Simulation summary

HSE06 on a learned potential's paths run on gahnite (Al2O4Zn), O vacancy diffusion, ion charge: -2, path: the easiest finished: barrier height for migration = 1.45 eV
DFT (r2SCAN) run on zinc-blende AsB, diffusion of interstitial Br, charge state -1 (remark: this method missed its lab check) finished: energy barrier for migration in three dimensions = 1.01 eV
DFT (r2SCAN) run on gallium phosphide (GaP), diffusion of interstitial Ge, charge state +2 finished: energy barrier for migration in three dimensions = 1.28 eV
DFT (r2SCAN) run on zinc-blende BN, diffusion of interstitial Ta, charge state +2, unpaired electrons: 1 (remark: this method missed its lab check) finished: energy barrier for migration in three dimensions = 2.36 eV
RPA+ on HSE06's orbitals run on rock-salt ClRb, Rb vacancy diffusion, charge state -1 finished: migration barrier for the shortest hop (4.68 Å) = 0.69 eV
DFT (r2SCAN) run on anatase O2Ti, diffusion of interstitial vanadium, charge state +5 finished: 3D migration energy barrier Em = 1.65 eV
RPA+ on r2SCAN's orbitals run on bixbyite O3Y2, vacancy-assisted diffusion of substitutional N on O sites, charge state -1 (remark: At the highest saddle the closed shell isn't the lowest electronic state; r2SCAN's gap at that k-point is only 0.29 eV in one structure, and the RPA is unsure at small gaps; this method missed its lab check) finished: energy barrier for migration in three dimensions = 2.47 eV
DFT (r2SCAN) run on Ge, diffusion of interstitial Hf, charge state +2, unpaired electrons: 2 finished: 3D migration energy barrier Em = 1.54 eV
DFT (r2SCAN) run on zinc selenide (ZnSe), diffusion of interstitial B, charge state +3 (remark: this method missed its lab check) finished: energy barrier for migration in three dimensions = 1.06 eV
DFT (r2SCAN) run on magnesium oxide (MgO), diffusion of interstitial S, charge state 0 (remark: this method missed its lab check) finished: energy barrier for migration in three dimensions = 1.05 eV
DFT (r2SCAN) run on rutile O2Sn, vacancy-assisted diffusion of substitutional Si on Sn sites, charge state -4 finished: [0 0 1] migration barrier = 2.14 eV, highest saddle-point energy for solute jumps = 2.13 eV, Em (3D, upper bound) = 2.54 eV
RPA+ on HSE06's orbitals run on SiC, H migration by the interstitial mechanism, 4H, charge -1 (remark: this method missed its lab check) finished: activation energy for migration in the (0 0 1) plane = 2.49 eV